First-principles data

pair of bare Ru(0001) and, as its reference, amorphous SiO2 with 4.1 OH/nm², initial uptake of tricarbonyl(trimethylenemethane)ruthenium after the inhibitor 3-hexyne (100 Pa; a full layer wherever it stays), precursor at 10 Pa by transition-state theory on r²SCAN+rVV10 (no better than guessing on published processes) (remark: this method missed its lab check on sticking probabilities; first steps on ideal surfaces, not a film's selectivity; one patch of a glass that a learned potential made; the limits are for a further step that takes 1 s or no time; the reference surface relaxed to a lower form; the slab has a lower form; this approach missed its lab check on selectivity; uptake on Ru(0001) is rough) → lower bound on log10(r_uptake on Ru(0001) / r_uptake on SiO2) at 250 °C -11.5, lower bound on log10(r_uptake on Ru(0001) / r_uptake on SiO2) at 350 °C -9.6, upper bound on log10 of the uptake-rate ratio, Ru(0001) to SiO2, at 250 °C -10.0, upper bound on log10 of the uptake-rate ratio, Ru(0001) to SiO2, at 350 °C -6.3